{"formula": "BaLaCuSe3", "sg": "Cmcm", "case": "on the lattice of BaYCuSe3", "xc": "r²SCAN+D3(BJ)", "theoretical E_g [eV]": 1.32}
{"formula": "cesium hexachloroantimonate (CsSbCl₆)", "sg": "R-3", "case": "+1.2% biaxial strain in the (0001) plane", "xc": "r2SCAN", "out-of-plane strain ε_⊥ for the (0001) orientation [%]": -0.401}
{"formula": "Mg₂In₃GaO₈", "sg": "R-3m", "case": "-3.6% biaxial strain in the (11-20) plane, other dimensions held", "xc": "HSEsol+SOC", "theoretical E_g [eV]": 3.95}
{"formula": "ZrRuC", "sg": "P-62m", "xc": "HSE06", "theoretical E_g [eV]": 0.00}